Computed values

* LiNbSe3 (R-3c, No. 167): PBE E_form -0.70 eV atom⁻¹
* WV3O8 (Pmmm, No. 47): PBE magnetic moment per atom 0.35 μB per atom
* ordered Sn0.2Si0.8C (Imm2, No. 44), -4.5% biaxial strain in the (001) plane, other dimensions held: GFN1-xTB (tight binding) strain energy E_s 74.29 meV atom⁻¹, mean in-plane normal stress in the tension-positive convention -25.19 GPa
* Mg2ZnO3 (P-3m1, No. 164), -0.5% uniaxial strain along [0001]: r2SCAN lowest optical phonon frequency at Γ (imaginary shown as negative) 144.4 cm^-1, mean high-frequency relative permittivity 3.453, directionally averaged long-wavelength refractive index 1.858, refractive index difference n_e − n_o -0.022
* Na2CaSnO4 (C2/m, No. 12), -1.6% biaxial strain in the (010) plane: PBEsol longest O–neighbour distance in the first coordination sphere 2.539 angstrom, relative change in the (010) interplanar spacing 0.695 %
* KInOS (Pmm2): PBE crystal density 3.395 g/cm³, mean NN distance 2.347 angstrom, lattice parameter along the a axis 3.602 angstrom, b lattice parameter 4.062 angstrom, length of lattice vector c 6.750 angstrom, ⟨d_NN⟩ (K site, 2-fold coordination) 2.631 angstrom
* RuCo2Ni2Si10 (R-3m), +2% biaxial strain in the (0001) plane, other dimensions held: PBE DOS within ~0.4 eV of E_F 0.294 states/eV per atom
* B2 IrAl (Pm-3m, No. 221): PBEsol B_0 247 GPa
* NbMoS2Se2 (Pm, No. 6): optB86b-vdW (remark: doubtful) DOS within ~0.4 eV of E_F 0.501 states/eV per atom
* Tl2Mn3BiO8 (R-3m, No. 166): PBE+U maximum atom-resolved spin moment 4.420 Bohr magnetons
* half-Heusler LiZnP, +1% biaxial strain in the (001) plane: PBE crystal density 3.574 g/cm³, mean NN distance 2.498 angstrom, minimum first-shell distance around Zn 2.498 angstrom, longest Zn–neighbour distance in the first coordination sphere 2.498 angstrom
* 18H-SiC (P3m1): PBEsol E_form -0.27 eV atom⁻¹ [expt.: SiC (phase not stated): formation enthalpy = -15 kcal/mol (298 K)]